First-principles data

Crystal, Symmetry, Case, Theory, Remark, Result
amorphous In-Ga oxide (In:Ga = 3:1), -, "O atom (of a hydroxyl; neighbours In at 2.15 Å (which has 5 O), In at 2.34 Å (6 O), In at 2.37 Å (6 O); H at 0.975 Å; 0.98 Å from the defect) at interstitial H (charge -1; as a hydroxyl; nearest metals In at 2.5 Å, In at 2.5 Å, In at 2.8 Å, In at 3.0 Å and In at 3.3 Å)", HSE06 ΔSCF on r2SCAN geometries, "a learned potential made the glass; it may ionize in a larger cell; metals trap two of the electrons, and in HSE06 such forms are almost never as stable as charge +1; includes a lasting rearrangement of the glass; without the cell's charged background, about 0.2 eV higher per unit of positive charge", ΔBE(O 1s) relative to the O mean in the defect-free film 1.57 eV
amorphous In-Ga-Zn oxide (In:Ga:Zn = 1:3:2), -, "O atom (of a hydroxyl; neighbours Ga at 1.91 Å (which has 5 O), Zn at 2.07 Å (5 O); H at 0.971 Å; 0.97 Å from the defect) at interstitial H (charge +1; as a hydroxyl; nearest metals Ga at 2.3 Å, Ga at 2.4 Å, Zn at 2.5 Å, Zn at 2.9 Å and Ga at 3.1 Å)", HSE06 ΔSCF on r2SCAN geometries, "a learned potential made the glass; includes a lasting rearrangement of the glass; without the cell's charged background, about 0.2 eV higher per unit of positive charge", ΔBE(O 1s) relative to the O mean in the defect-free film 0.68 eV
(0001)-oriented hexagonal La2O3 with a hydroxylated surface carrying 10.0 OH sites per nm², -, "surface O atom (bonded to H and La, and to Al of the adsorbate; 1.1 Å above the adsorbate-free surface's top heavy atom) beside the adsorbed product of the step O-H* + O-AlMe(OiPr)* → (O)2Al(OiPr)* + CH4 (earlier: AlMe2(OiPr) monomer binds at O-H and loses Me as CH4), adsorbate coverage of 0.83 per nm²", r2SCAN ΔSCF on r2SCAN+rVV10 geometries, "its lab check passed, but had no case like this; one of several forms of this termination; the surface is metastable, as it has a lower form; the substrate's O line converged slowly; the product may have lower forms; a little less sure, as it converged slowly", O 1s binding energy shift relative to the substrate peak 3.55 eV; relaxation contribution to the O 1s chemical shift with respect to the substrate peak 2.03 eV
amorphous InGaO_x (In/Ga = 2/1), -, "O atom (neighbours Ga at 1.96 Å (which has 5 O), In at 2.11 Å (5 O), In at 2.19 Å (5 O); 2.8 Å from the defect) at an O vacancy holding one H (charge +1; as H on metal; the missing O was bonded to 2 In and 1 Ga; nearest metals Ga at 1.9 Å, In at 2.1 Å, In at 2.4 Å, Ga at 3.0 Å and In at 3.1 Å)", HSE06 ΔSCF on r2SCAN geometries, "not checked against measurements; a learned potential made the glass; without the cell's charged background, about 0.2 eV higher per unit of positive charge", ΔBE(O 1s) relative to the O mean in the defect-free film -0.32 eV
0.25 ML O(fcc)/Ir(111)-(2×2), -, "O atom (bonded to C; one of 2 alike) of intact adsorbed Co(CO)3(NO), adsorbate coverage of 0.98 per nm²", r2SCAN ΔSCF on r2SCAN+rVV10 geometries, "not checked against measurements; partly dissociated, with a bond stretched by over 18%; at best metastable, as a reacted form is lower", "O 1s binding energy shift relative to O bonded to C in gas-phase Co(CO)3(NO) (work function of the adsorbate-free surface added) -1.85 eV; O 1s BE shift, initial-state part (adsorbate-free surface WF added, reference: O bonded to C in gas-phase Co(CO)3(NO)) 0.57 eV; electronic relaxation part of the work-function-corrected oxygen 1s XPS shift vs. O attached to C in Co(CO)3(NO) vapour (Φ of the adsorbate-free surface added) -2.42 eV"
amorphous InZnO_x (In/Zn = 5/1), -, "O atom (neighbours In at 2.10 Å (which has 6 O), In at 2.11 Å (5 O), In at 2.14 Å (6 O); 2.56 Å from the defect) at an O vacancy holding two H (charge 0; as two H on metals; the missing O was bonded to 3 In; nearest metals In at 2.0 Å, In at 2.3 Å, In at 2.5 Å, Zn at 2.9 Å and In at 3.4 Å)", HSE06 ΔSCF on r2SCAN geometries, not checked against measurements; a learned potential made the glass, ΔBE(O 1s) relative to the O mean in the defect-free film -0.86 eV
amorphous InGaO_x (In/Ga = 1/5), -, hydroxyl's O at an O vacancy holding two H (charge +2), LAK ΔSCF on r2SCAN geometries, "a learned potential made the glass; without the cell's charged background, about 0.2 eV higher per unit of positive charge; some sites include a lasting rearrangement of the glass", "mean shift in O 1s core-electron binding energy (ΔCEBE) across 9 sites, measured from the oxygen average in the defect-free film 1.59 eV; lowest O 1s core-level shift among 9 sites, relative to the mean O 1s binding energy of the defect-free film 0.91 eV; shift in O 1s core-electron binding energy (ΔCEBE) from the O average of the film without defects, maximum of 9 sites 2.16 eV"
amorphous phase of In-Ga-Zn-O with 3:1:1 cation stoichiometry, -, "O atom (neighbours In at 2.12 Å (which has 5 O), In at 2.16 Å (5 O), In at 2.20 Å (6 O), In at 2.24 Å (5 O); 2.73 Å from the defect) at an O vacancy holding one H (charge -1; as H on metal; the missing O was bonded to 4 In; nearest metals In at 2.1 Å, In at 2.1 Å, In at 2.5 Å, In at 2.6 Å and In at 2.8 Å)", HSE06 ΔSCF on r2SCAN geometries, "not checked against measurements; a learned potential made the glass; it may ionize in a larger cell; metals trap two of the electrons, and in HSE06 such forms are almost never as stable as charge +1; without the cell's charged background, about 0.2 eV higher per unit of positive charge", ΔBE(O 1s) relative to the O mean in the defect-free film -0.59 eV
monoclinic-phase HfO2(001) capacitor with TaN(001) electrodes, -, added O atom (bonded to 4 Ta at 2.02 to 2.12 Å; 3.4 Å into the electrode from the electrode's outer plane) at interstitial O (3.4 Å into the electrode from the electrode's outer plane) in a stack, LAK ΔSCF on r2SCAN geometries, "atoms' shifts narrowly missed their lab check; one small model of the interface; the stack has a lower, rebuilt form; includes a wider rearrangement of the stack; the shift's zero is unsure by a few tenths of an eV; includes this model's interface dipole", "BE(O 1s) − mean BE(O 1s in defect-free monoclinic HfO2(001), 3–5.5 Å from the metal) -0.47 eV"
amorphous Hf0.5Zr0.5O2 film on amorphous SiO2, -, O atom (bonded to 3 Zr at 2.06 to 2.16 Å; 2.2 Å from the defect's centre; 5.6 Å into the amorphous Hf0.5Zr0.5O2 from the interface) at interstitial H (charge +1; 4.6 Å into the amorphous Hf0.5Zr0.5O2 from the interface) in a stack, r2SCAN ΔSCF on HSE06 geometries, atoms' shifts narrowly missed their lab check; one small model of the interface, O 1s CLS vs. the same atom with the defect absent 0.21 eV
amorphous phase of In-Ga-Zn-O with 2:3:1 cation stoichiometry, -, "O atom (neighbours Zn at 2.01 Å (which has 3 O), In at 2.12 Å (5 O), In at 2.15 Å (6 O), In at 2.30 Å (6 O); 2.71 Å from the defect) at an O vacancy (charge 0; the missing O was bonded to 2 In, 1 Ga and 1 Zn; nearest metals Zn at 1.6 Å, Ga at 1.7 Å, In at 2.4 Å, In at 2.6 Å and In at 3.5 Å)", LAK ΔSCF on r2SCAN geometries, not checked against measurements; a learned potential made the glass, ΔBE(O 1s) relative to the O mean in the defect-free film 0.04 eV
amorphous Ga2O3, -, "O atom (neighbours Ga at 1.84 Å (which has 4 O), Ga at 1.94 Å (6 O), Ga at 2.02 Å (6 O), Ga at 2.22 Å (5 O)), defect-free, quenched sample 8", r2SCAN ΔSCF, not checked against measurements; a learned potential made the glass, ΔBE(O 1s) relative to the O mean in the defect-free film -0.13 eV
hydroxylated α-Al2O3 (0001) facet with bridge-bonded OH at a surface concentration of 15.3/nm², -, "O atom (in C6H14O3V; bonded to V; accepting an H bond from O) of the adsorbed product of the step O-H* + VO(OiPr)3 → O-VO(OiPr)2* + iPrOH, adsorbate coverage of 0.73 per nm²", r2SCAN ΔSCF on r2SCAN+rVV10 geometries, "not checked against measurements; the product may have lower forms; less sure, as electrons probably drifted into a level that the hole pulls down", core-level O 1s binding-energy shift (relative to O bonded to V in gaseous VO(OiPr)3) -1.19 eV; final-state (screening) part of the O 1s shift (relative to O bonded to V in gaseous VO(OiPr)3) -0.97 eV
amorphous InGaO_x (In/Ga = 1/1), -, "O atom (of a hydroxyl; neighbours Ga at 1.87 Å (which has 4 O), Ga at 1.94 Å (5 O); H at 0.997 Å; 1.0 Å from the defect) at an O vacancy holding two H (charge +2; as one H on metal and a hydroxyl; the missing O was bonded to 3 Ga; nearest metals Ga at 1.9 Å, Ga at 2.0 Å, Ga at 2.4 Å, In at 3.3 Å and Ga at 3.3 Å)", LAK ΔSCF on r2SCAN geometries, "a learned potential made the glass; without the cell's charged background, about 0.2 eV higher per unit of positive charge", ΔBE(O 1s) relative to the O mean in the defect-free film 1.80 eV
amorphous phase of In-Ga-Zn-O with 1:3:6 cation stoichiometry, -, "O atom (neighbours Zn at 1.90 Å (which has 4 O), Zn at 1.97 Å (4 O), In at 2.11 Å (6 O)), defect-free, melt-quenched sample 8", LAK ΔSCF on r2SCAN geometries, not checked against measurements; a learned potential made the glass, ΔBE(O 1s) relative to the O mean in the defect-free film -1.02 eV
Hf0.5Zr0.5O2 (orthorhombic) between TiN(111) contacts, -, O atom (bonded to 1 Zr at 2.02 Å and 3 Ti at 2.09 to 2.11 Å; 3.0 Å from the defect's centre; 1.1 Å outside the electrode's outer plane that the polarization points towards) at interstitial N (1.4 Å outside the electrode's outer plane that the polarization points towards) in a stack, PBEsol ΔSCF on r2SCAN geometries, atoms' shifts narrowly missed their lab check; one small model of the interface; the stack's own moments are left out; the shift's zero is unsure by a few tenths of an eV, oxygen 1s binding-energy shift relative to the mean line of defect-free orthorhombic Hf0.5Zr0.5O2 atoms 3 to 5.5 Å from the metal -0.35 eV; initial-state part of the O 1s shift (relative to the mean line 3 to 5.5 Å from the metal in the orthorhombic Hf0.5Zr0.5O2 without the defect) -0.02 eV; final-state (screening) part of the O 1s shift (relative to the mean line 3 to 5.5 Å from the metal in the orthorhombic Hf0.5Zr0.5O2 without the defect) -0.33 eV
monoclinic ZrO2, P21/c, "Sr substitutional on Zr neighboring a C substitutional on O (SrZr–CO), charge +2, on the O site with 3 Zr at 2.05 to 2.16 Å, atom: O with 1 C at 1.31 Å, 2 Zr at 2.16 to 2.35 Å and 1 Sr at 2.40 Å, 1.3 Å from the defect", HSE06 ΔSCF on r2SCAN geometries, such values missed their lab check, O 1s XPS chemical shift vs. the equivalent site in the defect-free crystal 3.35 eV; O 1s BE shift referenced to the mean over O sites in the pristine host 3.10 eV
amorphous InZnO_x (In/Zn = 1/5), -, "O atom (neighbours Zn at 1.94 Å (which has 4 O), Zn at 2.02 Å (4 O), In at 2.11 Å (5 O), In at 2.31 Å (5 O); 2.4 Å from the defect) at an O vacancy (charge +2; the missing O was bonded to 2 In and 2 Zn; nearest metals Zn at 2.3 Å, Zn at 2.4 Å, In at 2.4 Å, In at 2.7 Å and Zn at 2.9 Å)", r2SCAN ΔSCF, "not checked against measurements; a learned potential made the glass; without the cell's charged background, about 0.2 eV higher per unit of positive charge", ΔBE(O 1s) relative to the O mean in the defect-free film 0.47 eV
amorphous phase of In-Ga-Zn-O with 4:1:1 cation stoichiometry, -, "O atom (neighbours Zn at 1.89 Å (which has 3 O), Ga at 1.94 Å (5 O), Zn at 2.09 Å (4 O), In at 2.17 Å (6 O); 2.84 Å from the defect) at an O vacancy holding one H (charge +1; as H on metal; the missing O was bonded to 3 In and 1 Zn; nearest metals In at 2.2 Å, In at 2.3 Å, Zn at 2.5 Å, In at 2.6 Å and Ga at 3.3 Å)", LAK ΔSCF on r2SCAN geometries, "not checked against measurements; a learned potential made the glass; without the cell's charged background, about 0.2 eV higher per unit of positive charge", ΔBE(O 1s) relative to the O mean in the defect-free film 0.56 eV
a-Al2O3/(-201) β-Ga2O3 heterostructure, -, O atom (bonded to 1 Al at 1.78 Å and 2 Ga at 1.85 to 2.02 Å; 1.9 Å from the defect's centre; 0.7 Å into the amorphous Al2O3 from the interface) at an O vacancy (charge +2; 0.8 Å into the β-Ga2O3 from the interface) in a stack, r2SCAN ΔSCF on HSE06 geometries, atoms' shifts narrowly missed their lab check; one small model of the interface; the glass has partly ordered; includes a wider rearrangement of the stack, O 1s CLS vs. the same atom with the defect absent 0.58 eV
amorphous HfO2 film on amorphous InGaZn4O7, -, O atom (bonded to 3 Zn at 1.97 to 2.08 Å and 1 Hf at 2.12 Å; 2.9 Å from the defect's centre; 0.7 Å into the amorphous InGaZn4O7 from the interface) at an O vacancy (charge +2; 2.7 Å into the amorphous InGaZn4O7 from the interface) in a stack, HSE06 ΔSCF, atoms' shifts narrowly missed their lab check; one small model of the interface; includes a wider rearrangement of the stack, EB − ⟨EB⟩ for O 1s (average taken inside the amorphous InGaZn4O7 without the defect) 0.23 eV
amorphous Ga-Zn oxide (Ga:Zn = 5:1), -, "O atom (neighbours Ga at 1.82 Å (which has 4 O), Ga at 1.88 Å (4 O), Zn at 1.99 Å (4 O)), defect-free, quenched sample 3", r2SCAN ΔSCF, not checked against measurements; a learned potential made the glass, ΔBE(O 1s) relative to the O mean in the defect-free film 0.50 eV
amorphous InGaO_x (In/Ga = 1/2), -, "O atom (of a hydroxyl; neighbours Ga at 1.87 Å (which has 4 O), Ga at 2.00 Å (5 O); H at 0.982 Å; 0.98 Å from the defect) at interstitial H (charge -1; as a hydroxyl; nearest metals Ga at 2.3 Å, Ga at 2.4 Å, Ga at 2.6 Å, Ga at 3.0 Å and In at 3.3 Å)", r2SCAN ΔSCF, "a learned potential made the glass; metals trap two of the electrons, and in HSE06 such forms are almost never as stable as charge +1; without the cell's charged background, about 0.2 eV higher per unit of positive charge", ΔBE(O 1s) relative to the O mean in the defect-free film 1.31 eV
"metal-insulator-metal stack (amorphous ZrO2, TiN(001) electrodes, O excess of 5.2 atoms/nm²)", -, added O atom (bonded to 5 Ti at 2.00 to 2.31 Å; in the electrode's outer plane) at O on N's site (in the electrode's outer plane) in a stack, r2SCAN ΔSCF, atoms' shifts narrowly missed their lab check; one small model of the interface; the shift's zero is unsure by a few tenths of an eV, shift in the oxygen 1s core-electron binding energy from its mean between 3 and 5.5 Å from the metal in defect-free amorphous ZrO2 0.44 eV
hydroxylated m-HfO2(-111) with terminal and bridging OH coverages of 2.3 and 2.3 nm⁻², -, "O atom (in C8H18HfO2; bonded to C and Hf, and to Hf of the surface) of the adsorbed product of the step O-H* + O-Hf(OtBu)3* → (O)2Hf(OtBu)2* + tBuOH (earlier: Hf(OtBu)4 binds at O-H and loses OtBu as tBuOH), adsorbate coverage of 0.76 per nm²", HSE06 ΔSCF on r2SCAN+rVV10 geometries, not checked against measurements; the product may have lower forms, core-level O 1s binding-energy shift (relative to O bonded to C and Hf in gaseous Hf(OtBu)4) -0.23 eV
amorphous Al2O3 on amorphous In3GaZn2O8, -, "O atom (bonded to 1 H at 0.98 Å, 1 Zn at 2.00 Å and 2 In at 2.11 to 2.50 Å; bonded to the added H; 6.6 Å into the amorphous In3GaZn2O8 from the other interface) at W on In's site with added H (charge +4; 7.1 Å into the amorphous In3GaZn2O8 from the interface) in a stack", r2SCAN ΔSCF on HSE06 geometries, atoms' shifts narrowly missed their lab check; one small model of the interface; includes a wider rearrangement of the stack, EB − ⟨EB⟩ for O 1s (average taken inside the amorphous In3GaZn2O8 without the defect) 2.56 eV
HfO2/SiO2 on Si(110), -, O atom (bonded to 3 Hf at 1.97 to 2.66 Å; 2.8 Å from the defect's centre; 2.5 Å into the amorphous HfO2 from the SiO2/HfO2 interface nearest the channel's upper face) at an O vacancy (charge 0; 2.9 Å into the amorphous HfO2 from the SiO2/HfO2 interface nearest the channel's upper face) in a stack, HSE06 ΔSCF, atoms' shifts narrowly missed their lab check; one small model of the interface; not converged with the cell's size, O 1s CLS vs. the same atom with the defect absent -0.05 eV
alpha-SnO, -, "Y substitutional on Sn neighboring an Y substitutional on Sn (YSn–YSn), charge +2, atom: O with 2 Y at 2.12 to 2.19 Å, 1 Sn at 2.20 Å and 1 O at 2.70 Å, part of the defect", HSE06 ΔSCF on r2SCAN geometries, such values missed their lab check, O 1s core-level shift relative to the perfect crystal -0.13 eV
amorphous Al2O3 film on amorphous InGaZnO4, -, "O atom (bonded to 1 Fe at 1.81 Å, 1 Al at 1.88 Å and 1 Ga at 2.08 Å; bonded to the added Fe; 0.7 Å into the amorphous InGaZnO4 from the interface) at Fe on Ga's site with added H (charge +1; spin moment 5 μB; 1.6 Å into the amorphous InGaZnO4 from the interface) in a stack", HSE06 ΔSCF, atoms' shifts narrowly missed their lab check; one small model of the interface; the mean of any spin-split line, O 1s CLS vs. the same atom with the defect absent 0.15 eV
Al2O3/4H-SiC(0001) stack, -, O atom (bonded to 4 Al at 1.88 to 2.02 Å; 4.5 Å from the defect's centre; 2.8 Å into the amorphous Al2O3 from the interface at the Si face (0001) of 4H-SiC) at interstitial H (charge +1; 1.2 Å into the amorphous Al2O3 from the interface at the Si face (0001) of 4H-SiC) in a stack, HSE06 ΔSCF, atoms' shifts narrowly missed their lab check; one small model of the interface, O 1s CLS vs. the same atom with the defect absent 0.29 eV
tetragonal GeO2, -, "Si substitutional on Ge neighboring an As substitutional on Ge (SiGe–AsGe), charge -1, atom: O with 1 Si at 1.74 Å, 1 Ge at 1.88 Å and 1 As at 2.05 Å, 1.7 Å from the defect", PBEsol ΔSCF on r2SCAN geometries, such values missed their lab check, O 1s core-level shift relative to the perfect crystal -0.94 eV
orthorhombic Hf0.5Zr0.5O2 between W(001) electrodes with 6.0 more O per nm², -, "O atom (bonded to 1 Al at 1.84 Å, 2 Zr at 2.12 to 2.29 Å and 1 W at 2.31 Å; bonded to the added Al; 1.4 Å outside the electrode's outer plane that the polarization points towards) at Al on W's site (0.6 Å outside the electrode's outer plane that the polarization points towards) in a stack", LAK ΔSCF on r2SCAN geometries, "atoms' shifts narrowly missed their lab check; one small model of the interface; the stack has a lower, rebuilt form; the shift's zero is unsure by a few tenths of an eV", oxygen 1s binding-energy shift relative to the mean line of defect-free orthorhombic Hf0.5Zr0.5O2 atoms 3 to 5.5 Å from the metal -0.07 eV